Simulation summary

According to r2SCAN+SOC, LuPt2Si2 (lutetium platinum silicide) [I4/mmm, No. 139] (remark: not checked against measurements; the lattice has imaginary phonons at 295 K in one or more functionals) has a product of bulk resistivity and electron mean free path for current along a, with constant mean free path of 13.5 ×10⁻¹⁶ Ω m², a (ρ₀λ)_c, constant mean free path of 10.4 ×10⁻¹⁶ Ω m² and a directionally averaged resistivity–mean free path product, constant-λ approximation of 12.3 ×10⁻¹⁶ Ω m².
At the r2SCAN+SOC level, the Ca-Ag compound CaAg2 [Imma, No. 74] (r2SCAN-optimized geometry with lattice parameters a < b < c) shows a product of bulk resistivity and electron mean free path for current along a, with constant mean free path of 12.2 ×10⁻¹⁶ Ω m², a (ρ₀λ)_b, constant mean free path of 19.5 ×10⁻¹⁶ Ω m², a (ρ₀λ)_c, constant mean free path of 16.1 ×10⁻¹⁶ Ω m² and a resistivity × mean free path (constant MFP, based on direction-averaged conductivity) of 15.3 ×10⁻¹⁶ Ω m².